titanium disilicide (TiSi2) (Cmcm), Ge diffusing by the vacancy mechanism, on Si's site, paired with a vacancy of Si, axes a < c < b by DFT-r2SCAN => Bader charge of Ge (at the transition state) -0.54 e, magnetic moment of Ge (at the transition state) 0 μB, relaxation volume (at the transition state) -2.1 Å³, shortest Ge-Si distance (at the transition state) 2.52 Å, shortest Ge-Ti distance (at the transition state) 2.65 Å
diamond cubic silicon, (Bi_Si–S_Si) defect complex, charge 0, spin 1/2, about Cs symmetry, nucleus: Bi with 3 Si at 2.62 Å, part of the defect, 3.82 Å from the atom with the most spin by DFT-HSE06 (remark: probably depends on the cell's size; rough, as it's sensitive to the k-mesh; the isotropic part lacks core polarization) => isotropic ²⁰⁹Bi hyperfine coupling a 479 MHz, axial ²⁰⁹Bi hyperfine coupling b (A∥ = a + 2b) 1.14 MHz
ligand redistribution AlHCl2(g) + SiH4(g) → AlH2Cl(g) + SiH3Cl(g) by PBE0-D3(BJ)//ωB97X-D3(BJ) (remark: not checked against measurements; the saddle lies below the separated products) => activation enthalpy at 298 K (from separated reactants, singlet path) 63.5 kJ/mol
polar tetragonal (P4mm) PbZr0.5Ti0.5O3(001) slab between the (001) faces of two short-circuited nickel electrodes, 17 cation planes thick, ending in PbO, ordered alloy, fcc Ni strained to fit the film, single domain, at the interface that the polarization points away from by r²SCAN+rVV10 (remark: not checked against measurements; an interface reacted) => areal density of contacts from the film's O to the electrode's Ni 15.7 per nm², shortest length of contacts from the film's O to the electrode's Ni 1.89 Å, mean length of contacts from the film's O to the electrode's Ni 2.00 Å, areal density of contacts from the film's Pb to the electrode's Ni 12.6 per nm², shortest length of contacts from the film's Pb to the electrode's Ni 2.75 Å, mean length of contacts from the film's Pb to the electrode's Ni 2.78 Å
reaction HI* → H* + I* on Ru(0001) precovered with 1.3 dmbd per nm², 1.59 nm² cell, dmbd: 2,3-dimethylbutadiene by r²SCAN+rVV10//rev-vdW-DF2 (remark: the same calculation in rev-vdW-DF2 missed its lab check on clean surfaces' barriers; the clean surface's value is doubtful; the clean surface's cell may differ in width) => energy of the transition state less that on the clean surface, both relative to the gas 0.24 eV
amorphous Ga-Zn mixed oxide with a molar Ga-to-Zn ratio of 5:1, O atom (bonded to 3 Ga; 2.43 Å from the defect) at an O vacancy holding one H (charge +1; as H on metal; the missing O was bonded to 3 Ga; nearest metals Ga at 1.8 Å, Ga at 1.8 Å, Ga at 2.0 Å, Zn at 2.9 Å and Ga at 3.0 Å) by HSE06 on r²SCAN geometries (remark: such values missed their lab check; a learned potential made the glass) => quadrupole coupling C_Q of ¹⁷O 4.79 MHz
periodic (001) heterostructure of alternating BaTiO3 and BaZrO3 perovskite layers, 2 and 2 cation planes in turn, stress-free, space group Pnc2, pseudocubic axes a ≤ b by DFT-PBEsol (remark: not checked against measurements; the cell is polar, so this may be a frozen ferroelectric's response) => ionic polarization from formal charges 17.9 μC/cm²
amorphous InGaZnO_x (In/Ga/Zn molar ratio 3/2/1), O atom (neighbours Ga at 1.84 Å (which has 4 O), Zn at 1.96 Å (4 O), In at 2.04 Å (4 O); 2.72 Å from the defect) at an O vacancy (charge +2; the missing O was bonded to 2 In and 1 Zn; nearest metals In at 2.3 Å, In at 2.6 Å, Zn at 2.8 Å, Ga at 2.9 Å and Ga at 3.4 Å) by r²SCAN with a full core hole (remark: such values missed their lab check; a learned potential made the glass) => shift of the onset of the O K-edge absorption (relative to the same atom without the defect) -0.67 eV, shift of the centroid of the O K-edge absorption (relative to the same atom without the defect) -0.19 eV
Pca2_1 Hf0.5Zr0.5O2 (100) slab in vacuum (6 cation layers), polar axis c, Hf and Zr in alternate planes, 1×2 cell, bare, doped with 1 Ba for Hf and 1 O vacancy per 51 Å² cell, dopants in the middle layers by r²SCAN on r²SCAN+rVV10 geometries (remark: not checked against measurements) => solution energy (taking up rock-salt BaO and giving off monoclinic HfO2) 1.546 eV per Ba
dissociation of adsorbed CH3CH2CH2C into adsorbed CH3CH2CHC and H on Rh(100) by r²SCAN+rVV10//rev-vdW-DF2 (remark: the same calculation in rev-vdW-DF2 missed its lab check) => activation barrier from the adsorbed reactant 0.58 eV
amorphous-phase Ga2O3, Ga atom (with a share of the trapped electrons; neighbours O at 1.84, 1.88 and 1.95 Å; nearest metal Ga at 2.42 Å; 2.97 Å from the defect) at interstitial H (charge -1; as a hydroxyl; nearest metals Ga at 2.4 Å, Ga at 2.5 Å, Ga at 2.8 Å, Ga at 3.0 Å and Ga at 3.0 Å) by HSE06 on r²SCAN geometries (remark: such values missed their lab check; a learned potential made the glass; metals trap two of the electrons; includes a lasting rearrangement of the glass) => quadrupole coupling C_Q of ⁷¹Ga -25.7 MHz, field-gradient asymmetry η 0.66
gas-phase ligand exchange Sc(acac)3 + BH3 → ScH(acac)2 + BH2OC(CH3)(CHC(CH3)(O)), acac: acetylacetonate by ωB97X-D3(BJ) => transition-state entropy at 298 K and 1 bar (relative to the separated reactants, singlet path, step 2 of 2) -160.9 J/(mol K), zero-point contribution to the transition-state enthalpy (relative to the separated reactants, singlet path, step 2 of 2) 10.6 kJ/mol
amorphous Ga-Zn mixed oxide with a molar Ga-to-Zn ratio of 2:1, O atom (bonded to 2 Ga and 1 Zn; 2.89 Å from the defect) at an O vacancy (charge +2; the missing O was bonded to 3 Ga; nearest metals Ga at 2.1 Å, Ga at 2.1 Å, Ga at 2.6 Å, Ga at 2.8 Å and Zn at 2.9 Å) by DFT-r2SCAN (remark: not checked against measurements; a learned potential made the glass; without the cell's charged background, about 0.2 eV higher per unit of positive charge; with the core hole its sign may differ) => initial-state O 1s binding-energy shift (relative to its element's mean in the defect-free film) -0.24 eV, initial-state O 1s binding-energy shift (relative to the same atom without the defect) 0.06 eV
amorphous Ga-Zn oxide (Ga:Zn = 1:2), Ga atom (neighbours O at 1.76, 1.77 and 1.79 Å; nearest metal Zn at 2.84 Å; 2.59 Å from the defect) at an O vacancy (charge +2; the missing O was bonded to 1 Ga and 2 Zn; nearest metals Zn at 1.7 Å, Ga at 2.6 Å, Zn at 3.1 Å, Zn at 3.2 Å and Ga at 3.3 Å) by HSE06 ΔSCF on r²SCAN geometries (remark: not checked against measurements; a learned potential made the glass; without the cell's charged background, about 0.2 eV higher per unit of positive charge) => core-level Ga 2p binding-energy shift (relative to its element's mean in the defect-free film) 0.77 eV
t-phase Hf0.5Zr0.5O2 (space group P42/nmc) with 6.25 cation% Sr and 6.25 cation% W, stress-free, one quasi-random Hf14Zr14Sr2W2O64 cell by HSE06 on r²SCAN+rVV10 geometries (remark: the same calculation in r2SCAN+rVV10 missed its lab check; the tetragonal cell is distorted, and is tetragonal only on average) => energy relative to the polar Pca21 phase -13.1 meV per formula unit
the gas-phase ligand exchange MoCl5 + Al(N(CH3)2)3 → Mo(N(CH3)2)Cl4 + Al(N(CH3)2)2Cl by ωB97X-D3(BJ) => Mo-Cl distance (reacting bond in the first reactant) 2.28 Å, Mo-Cl Mayer bond order (reacting bond in the first reactant) 1.13, Hirshfeld charge on the Mo in the first reactant 0.65 e, Al-N distance (reacting bond in the second reactant) 1.78 Å, Al-N Mayer bond order (reacting bond in the second reactant) 1.11, Hirshfeld charge on the Al in the second reactant 0.58 e
vitreous Hf2Si2O5N2, one He atom, at one cell's bottleneck, in a ring of 2 Hf, 6 Si, 1 N and 7 O atoms, centred 1.97 Å from the nearest atom of the undisturbed glass, closest contact He to O 2.19 Å by r²SCAN on r²SCAN+rVV10 geometries (remark: not checked against measurements; a learned potential made the glass) => barrier to permeation (highest point of the easiest path through the glass, relative to the free gas) 0.66 eV, barrier to diffusion (highest point of the easiest path through the glass, relative to the lowest site) 0.63 eV
c-boron nitride, (Be_B–V_N) defect complex, charge +1, spin 1/2, about C3v symmetry, nucleus: B with 4 N at 1.55 to 1.57 Å, 2.57 Å from the atom with the most spin, mean of 3 alike, the higher in isotropic coupling's size of 2 such by PBEsol on HSE06 geometries (remark: the sign means little, as η is near 1) => quadrupole coupling eQVzz/h of ¹¹B 0.25 MHz
BiSbTe3 (P2/m), Ca_Bi defect, an ordered alloy by r²SCAN+rVV10 with HSE06 band edges + a hydrogenic model with r²SCAN's band mass (remark: an unsure finite-size correction; spin-orbit coupling matters here, and is left out; this method missed its lab check) => transition level above valence band (0/-1) 0.00 eV, transition level below conduction band (0/-1) 0.60 eV
monoclinic zirconium oxide (P21/c), (Hf_Zr–Ta_Zr) defect complex, charge 0, spin 1/2, about C1 symmetry, nucleus: O with 1 Ta at 2.04 Å and 2 Zr at 2.05 to 2.18 Å, 2.04 Å from the atom with the most spin by DFT-HSE06 => principal ¹⁷O hyperfine value (smallest in size) -1.69 MHz, principal ¹⁷O hyperfine value (middle in size) 5.49 MHz, principal ¹⁷O hyperfine value (largest in size) 6.08 MHz, core-polarization part of the isotropic ¹⁷O hyperfine coupling 0.17 MHz
CO⁺ + Cr(CO)4(N2) + 2e⁻ fragmentation channel of gas-phase Cr(CO)5(N2) under electron impact by B2GP-PLYP-D3(BJ)//ωB97X-D3(BJ) (remark: this method's mean absolute error is over its lab check's limit) => thermochemical threshold energy at 0 K 15.91 eV
gaseous SiCl2Br2, name: dibromodichlorosilane by binary-encounter-Bethe (BEB) theory on Hartree-Fock orbitals with an ωB97M-V threshold (remark: this method missed its lab check) => peak total electron-impact ionization cross section 15.7 Å²
a shorted capacitor of tetragonal (P4mm) PbTiO3 (001) between Pt(001) electrodes, 17 cation planes thick, ending in PbO, fcc Pt strained to fit the film, abrupt single-domain model, with Ba in place of all the outermost cations at its top interface, polarized away from the top interface, planes counted from the interface that the polarization points away from by r²SCAN+rVV10 (remark: not checked against measurements) => density of states at the Fermi level in cation plane 13 6.8e-05 per eV per cation, density of states at the Fermi level in cation plane 14 0.00056 per eV per cation, density of states at the Fermi level in cation plane 15 0.0024 per eV per cation, density of states at the Fermi level in cation plane 16 0.0094 per eV per cation, density of states at the Fermi level in cation plane 17 0.10 per eV per cation
one carbon atom introduced into the amorphous W4N structure, in one cell, at the most stable site, with nearby atoms W 2.05, W 2.06, W 2.15, W 2.17, W 2.31, W 2.36 Å away, without zero-point energy by RPBE on rescaled r²SCAN geometries (remark: not checked against measurements; the glass itself settled at a site, which makes this unsure; a cell of the glass isn't fully settled; a most stable site has a host atom moved to another place, and a lower one may have been missed; a learned potential made the glass) => solution energy at the most stable site (per atom, from diamond) -0.64 eV
N vacancy near the interface of SiO2 on Si3N4 (model 2), 4.9 Å into the amorphous Si3N4 from interface 2, at a site bonded to 3 Si by DFT-HSE06 (remark: one site in one model; a metastable level; the glass itself may hold the carrier; not converged with the cell's size; this method missed its lab check) => transition level above valence band of amorphous Si3N4 (-1/-2) 4.14 eV, transition level below conduction band of amorphous Si3N4 (-1/-2) 0.31 eV, transition level above valence band of amorphous SiO2 (-1/-2) 6.75 eV, transition level below conduction band of amorphous SiO2 (-1/-2) 0.72 eV
amorphous InGaZnO_x (In/Ga/Zn molar ratio 1/1/2), Ga atom (neighbours O at 1.84, 1.84, 1.88 and 1.90 Å; nearest metal In at 3.08 Å; 6.63 Å from the defect) at an O vacancy holding one H (charge 0; as H on metal; the missing O was bonded to 2 Ga and 1 Zn; nearest metals Ga at 1.5 Å, Zn at 2.0 Å, In at 3.0 Å, Zn at 3.2 Å and Zn at 3.3 Å) by DFT-r2SCAN (remark: not checked against measurements; a learned potential made the glass; this method's Ga and In couplings were 30 to 70% too small in two measured radicals; the isotropic part lacks core polarization; this form is never the stable one in HSE06) => isotropic ⁶⁹Ga hyperfine coupling 155 MHz, principal ⁶⁹Ga hyperfine value (smallest in size) 151 MHz, principal ⁶⁹Ga hyperfine value (middle in size) 151 MHz, principal ⁶⁹Ga hyperfine value (largest in size) 165 MHz
clean α-Al2O3(1-102) surface, ordered monolayer of the carboxylic acid C7H6O2 (R-COOH → RCOO* + H*, R = phenyl, H* on a surface anion), 4.11 molecules per nm², 2 per cell by r²SCAN+rVV10 on rev-vdW-DF2 geometries (remark: not checked against measurements) => reaction energy per molecule (from the uncoated surface and the gas, negative if favourable) -3.57 eV
IM3 in the aqueous-phase reaction of HF2⁻ with the Si-O bond of SiF3-OSiH3 (SiO2 cluster model), 6 further explicit waters, etchant at 1 mol/L, associative path; at this point: adduct by B3LYP-D4/C-PCM => Si-O distance (bond to the leaving group) 1.870 Å
4H-SiC (P63mc), Cl on C's site next to Ga on Si's site, 4H polytype, charge +2, on the C site with 4 Si at 1.89 Å and the Si site with 4 C at 1.89 to 1.90 Å, atom: Ga with 3 C at 1.93 Å and 1 Cl at 2.37 Å, part of the defect by r²SCAN ΔSCF (remark: such values missed their lab check, which had only other elements) => core-level Ga 2p binding-energy shift (relative to Ga on Si's site at charge -1) 2.06 eV, initial-state part of the Ga 2p shift (relative to Ga on Si's site at charge -1) 2.03 eV, final-state (screening) part of the Ga 2p shift (relative to Ga on Si's site at charge -1) 0.03 eV
near-interface V_O–H defect in the o-Hf0.5Zr0.5O2(100)/a-SiO2 stack, 5.7 Å into the amorphous SiO2 from interface 1 by HISS (remark: one site in one model; includes a wider rearrangement of the stack; not checked against measurements) => passivation reaction energy (negative if exothermic) exchanging atoms with H2 molecules (Fermi level at mid-gap of orthorhombic Hf0.5Zr0.5O2) -0.06 eV
amorphous In-Ga mixed oxide with a molar In-to-Ga ratio of 2:1, O atom (neighbours Ga at 1.85 Å (which has 4 O), In at 2.07 Å (6 O), In at 2.18 Å (6 O), In at 2.39 Å (6 O)), defect-free, quenched sample 7, 1 eV broadening, energy scale calibrated to ZnO's measured peak by LAK with a full core hole on r²SCAN geometries (remark: not checked against measurements; a learned potential made the glass) => peak cross-section of the O K-edge absorption (1st of 3 peaks) 0.91 Mb, peak cross-section of the O K-edge absorption (2nd of 3 peaks) 0.86 Mb, peak cross-section of the O K-edge absorption (3rd of 3 peaks) 0.32 Mb
one oxygen atom introduced into the amorphous TaB2 structure, in one cell, at the highest saddle of the easiest endless path, with nearby atoms Ta 1.98, Ta 2.00, Ta 2.04, B 2.07, B 2.10 Å away, without zero-point energy by PBEsol on rescaled r²SCAN geometries (remark: not checked against measurements; a saddle's energy may be too low, if the glass itself settled; for H in metallic glasses such barriers are mostly above the measured ones; a learned potential made the glass) => activation energy of permeation (per atom, from triplet O2 gas) 0.49 eV